Computed values

Boltzmann equation in PET-MAD, on a structure that the potential relaxed and DFT didn't predicts that AlAcO3 (Pm-3m, no. 221) (temperature: 300) has an average κL at room temperature (MLIP, BTE) of 16.53 W/m·K, a κL along the highest-κL direction (BTE, MLIP, 300 K) of 16.53 W/m·K, a lattice thermal conductivity along the least conductive direction at room temperature (BTE, machine-learned potential) of 16.53 W/m·K, a ratio of κL along the most conductive direction to that along the least conductive at room temperature (Boltzmann transport, ML interatomic potential) of 1.00, an orientation-averaged phonon thermal conductivity at room temperature excluding phonon-isotope scattering (BTE with MLIP force constants) of 16.55 W/m·K and a mean frequency-normalised phonon linewidth at room temperature from MLIP-based Boltzmann transport of 1.56 %.
r²SCAN+U predicts that Ba2NbVO6 (I4/mmm, no. 139) has a mass density of 6.43 g/cc and an energy above the convex hull of competing phases of -8 meV/atom.